DFT results

Within revPBE, cubic BaPbAlTaO6 (F-43m) is found to have a transverse speed of sound in a polycrystal of 3.211 km/s and an elastic Debye temperature of 453.5 K. monoclinic PbSi5Ge4C2 (Cm) was studied in PET-MAD-S 1.6 (machine-learned potential), where its transverse speed of sound in a polycrystal equals 3.352 km/s and its elastic Debye temperature equals 417.6 K. tetragonal ordered Ta0.5Nb0.5PO5 (P4mm) was studied in SevenNet-l3i5+D3(BJ) (machine-learned potential), where its transverse speed of sound in a polycrystal equals 3.570 km/s and its elastic Debye temperature equals 514.4 K. Within DFT (PBE), tetragonal ordered Hf0.5Ti0.5Si0.5Ge0.5O4 (I-4m2) is found to have a transverse speed of sound in a polycrystal of 3.995 km/s and an elastic Debye temperature of 599.7 K. Within SevenNet-l3i5 (machine-learned potential), monoclinic Mn3FeCo4P4 (Pm) is found to have a transverse speed of sound in a polycrystal of 2.991 km/s and an elastic Debye temperature of 444.8 K. MgZnSnO4 (Imma) was studied in r2SCAN+D3(BJ)-ATM, where its transverse speed of sound in a polycrystal equals 3.310 km/s and its elastic Debye temperature equals 492.5 K. orthorhombic ordered Hg0.4Zn0.6S0.8Se0.2 (Imm2) was studied in DFT (PBEsol), where its transverse speed of sound in a polycrystal equals 1.999 km/s and its elastic Debye temperature equals 237.9 K. BeAl2Ni3 (P-3m1) was studied in SevenNet-0 (machine-learned potential), where its transverse speed of sound in a polycrystal equals 2.319 km/s and its elastic Debye temperature equals 351.2 K. Co2PdPt3Ni2 (Amm2) was studied in EAM (force field), where its transverse speed of sound in a polycrystal equals 2.010 km/s and its elastic Debye temperature equals 288.4 K. Within SevenNet-l3i5 (machine-learned potential), rhombohedral ordered Ga0.5Al0.125In0.375Sb (R3m) is found to have a transverse speed of sound in a polycrystal of 1.723 km/s and an elastic Debye temperature of 179.7 K. tetragonal ordered CdTe0.25Se0.5S0.25 (P-42m) was studied in Stillinger-Weber (force field), where its transverse speed of sound in a polycrystal equals 2.291 km/s and its elastic Debye temperature equals 248.5 K. monoclinic ScBS2O (Cc) was studied in DFT (PBE), where its transverse speed of sound in a polycrystal equals 3.812 km/s and its elastic Debye temperature equals 512.0 K. monoclinic Na4RuIrO6 (C2) was studied in MACE-MPA-0 (machine-learned potential), where its transverse speed of sound in a polycrystal equals 2.826 km/s and its elastic Debye temperature equals 411.7 K. SiGe7 (P-43m) was studied in DFT (PBEsol), where its transverse speed of sound in a polycrystal equals 3.210 km/s and its elastic Debye temperature equals 374.9 K. orthorhombic ordered Cd0.125Hg0.625Zn0.25S0.5Se0.5 (Amm2) was studied in PET-OMAD-S (machine-learned potential), where its transverse speed of sound in a polycrystal equals 1.563 km/s and its elastic Debye temperature equals 178.8 K. Within PET-MAD-S 1.6 (machine-learned potential), trigonal Cu3In2GaS3Se3 (P31m) is found to have a transverse speed of sound in a polycrystal of 2.045 km/s and an elastic Debye temperature of 243.8 K.